{"compound": "NaGdSe2", "space_group": "R-3m", "method": "PBEsol0", "calculated Eg [eV]": 2.93}